We ran a collision-limit estimate on r2SCAN-D4//PBE0-D3(BJ) on the gas-phase reaction SiH2(NHtBu)2 → SiH2(NHtBu) + NHtBu (remark: not checked against measurements) and found that its log10 of an upper bound on the high-pressure rate constant in s⁻¹ (200 °C) is -21.5, its log10 of an upper bound on the high-pressure rate constant in s⁻¹ (300 °C) is -14.1 and its log10 of an upper bound on the high-pressure rate constant in s⁻¹ (400 °C) is -8.8.
When the gas-phase reaction GaCl3(PMe3) → GaCl3 + PMe3 is calculated with a collision-limit estimate on r2SCAN-D4//PBE0-D3(BJ) (remark: not checked against measurements), the log10 of an upper bound on the high-pressure rate constant in s⁻¹ (200 °C) is 1.1, the log10 of an upper bound on the high-pressure rate constant in s⁻¹ (300 °C) is 4.1 and the log10 of an upper bound on the high-pressure rate constant in s⁻¹ (400 °C) is 6.2.
When the gas-phase reaction Ge(CF3)Cl3 → Ge(CF3)Cl2 + Cl is calculated with a collision-limit estimate on ωB97M-V//PBE0-D3(BJ) (remark: not checked against measurements), the log10 of an upper bound on the high-pressure rate constant in s⁻¹ (200 °C) is -24.1, the log10 of an upper bound on the high-pressure rate constant in s⁻¹ (300 °C) is -16.8 and the log10 of an upper bound on the high-pressure rate constant in s⁻¹ (400 °C) is -11.7.
We ran a collision-limit estimate on ωB97M(2)//PBE0-D3(BJ) on the gas-phase reaction SnH3Br → SnH3 + Br (remark: not checked against measurements) and found that its log10 of an upper bound on the high-pressure rate constant in s⁻¹ (200 °C) is -20.6, its log10 of an upper bound on the high-pressure rate constant in s⁻¹ (300 °C) is -14.2 and its log10 of an upper bound on the high-pressure rate constant in s⁻¹ (400 °C) is -9.7.
When the gas-phase reaction Cu(acnac)2 → Cu(acnac) + acnac (acnac: 4-methylamino-3-penten-2-onato) is calculated with a collision-limit estimate on PBE0-D3(BJ) (remark: not checked against measurements), the log10 of an upper bound on the high-pressure rate constant in s⁻¹ (200 °C) is -10.4, the log10 of an upper bound on the high-pressure rate constant in s⁻¹ (300 °C) is -5.0 and the log10 of an upper bound on the high-pressure rate constant in s⁻¹ (400 °C) is -1.2.
When the gas-phase reaction SbBr2 → SbBr + Br is calculated with a collision-limit estimate on ωB97M(2)//PBE0-D3(BJ) (remark: not checked against measurements), the log10 of an upper bound on the high-pressure rate constant in s⁻¹ (200 °C) is -13.4, the log10 of an upper bound on the high-pressure rate constant in s⁻¹ (300 °C) is -8.3 and the log10 of an upper bound on the high-pressure rate constant in s⁻¹ (400 °C) is -4.8.
We ran a collision-limit estimate on ωB97M-V//PBE0-D3(BJ) on the gas-phase reaction TeH(NHtBu) → TeH + NHtBu (remark: not checked against measurements; spin-orbit coupling is treated only roughly) and found that its log10 of an upper bound on the high-pressure rate constant in s⁻¹ (200 °C) is -2.8, its log10 of an upper bound on the high-pressure rate constant in s⁻¹ (300 °C) is 0.8 and its log10 of an upper bound on the high-pressure rate constant in s⁻¹ (400 °C) is 3.4.
When the gas-phase reaction SnH(NMe2)3 → Sn(NMe2)3 + H is calculated with a collision-limit estimate on CCSD(T)//PBE0-D3(BJ) (remark: not checked against measurements), the log10 of an upper bound on the high-pressure rate constant in s⁻¹ (200 °C) is -15.1, the log10 of an upper bound on the high-pressure rate constant in s⁻¹ (300 °C) is -9.5 and the log10 of an upper bound on the high-pressure rate constant in s⁻¹ (400 °C) is -5.6.
We ran a collision-limit estimate on ωB97M-V//PBE0-D3(BJ) on the gas-phase reaction MgCpCl → MgCp + Cl (remark: not checked against measurements) and found that its log10 of an upper bound on the high-pressure rate constant in s⁻¹ (200 °C) is -36.8, its log10 of an upper bound on the high-pressure rate constant in s⁻¹ (300 °C) is -27.5 and its log10 of an upper bound on the high-pressure rate constant in s⁻¹ (400 °C) is -20.9.
When the gas-phase reaction Bi(NMe2) → Bi + NMe2 is calculated with a collision-limit estimate on r2SCAN-D4//PBE0-D3(BJ) (remark: not checked against measurements; a ground state's spin is unsure), the log10 of an upper bound on the high-pressure rate constant in s⁻¹ (200 °C) is 1.5, the log10 of an upper bound on the high-pressure rate constant in s⁻¹ (300 °C) is 4.0 and the log10 of an upper bound on the high-pressure rate constant in s⁻¹ (400 °C) is 5.7.
When the gas-phase reaction Sn(NHMe)4 → Sn(NHMe)3 + NHMe is calculated with a collision-limit estimate on ωB97M(2)//PBE0-D3(BJ) (remark: not checked against measurements), the log10 of an upper bound on the high-pressure rate constant in s⁻¹ (200 °C) is -10.9, the log10 of an upper bound on the high-pressure rate constant in s⁻¹ (300 °C) is -5.6 and the log10 of an upper bound on the high-pressure rate constant in s⁻¹ (400 °C) is -1.9.
When the gas-phase reaction SiH2(NEt2)2 → SiH2(NEt2) + NEt2 is calculated with a collision-limit estimate on PBE0-D3(BJ) (remark: not checked against measurements), the log10 of an upper bound on the high-pressure rate constant in s⁻¹ (200 °C) is -19.3, the log10 of an upper bound on the high-pressure rate constant in s⁻¹ (300 °C) is -12.3 and the log10 of an upper bound on the high-pressure rate constant in s⁻¹ (400 °C) is -7.4.
We ran a collision-limit estimate on ωB97M(2)//PBE0-D3(BJ) on the gas-phase reaction HfCp2I2 → HfCp2I + I (remark: not checked against measurements) and found that its log10 of an upper bound on the high-pressure rate constant in s⁻¹ (200 °C) is -17.5, its log10 of an upper bound on the high-pressure rate constant in s⁻¹ (300 °C) is -11.5 and its log10 of an upper bound on the high-pressure rate constant in s⁻¹ (400 °C) is -7.3.
We ran a collision-limit estimate on ωB97M(2)//PBE0-D3(BJ) on the gas-phase reaction HfCp2Me2 → HfCp2Me + Me (remark: not checked against measurements) and found that its log10 of an upper bound on the high-pressure rate constant in s⁻¹ (200 °C) is -12.8, its log10 of an upper bound on the high-pressure rate constant in s⁻¹ (300 °C) is -7.3 and its log10 of an upper bound on the high-pressure rate constant in s⁻¹ (400 °C) is -3.4.
When the gas-phase reaction IrI2 → IrI + I is calculated with a collision-limit estimate on ωB97M-V//PBE0-D3(BJ) (remark: not checked against measurements; spin-orbit coupling is treated only roughly), the log10 of an upper bound on the high-pressure rate constant in s⁻¹ (200 °C) is -12.0, the log10 of an upper bound on the high-pressure rate constant in s⁻¹ (300 °C) is -7.0 and the log10 of an upper bound on the high-pressure rate constant in s⁻¹ (400 °C) is -3.5.
We ran a collision-limit estimate on ωB97M-V//PBE0-D3(BJ) on the gas-phase reaction TiCl3(OtBu) → TiCl3 + OtBu (remark: not checked against measurements; unsure, as CCSD(T) disagrees) and found that its log10 of an upper bound on the high-pressure rate constant in s⁻¹ (200 °C) is -23.8, its log10 of an upper bound on the high-pressure rate constant in s⁻¹ (300 °C) is -16.3 and its log10 of an upper bound on the high-pressure rate constant in s⁻¹ (400 °C) is -11.1.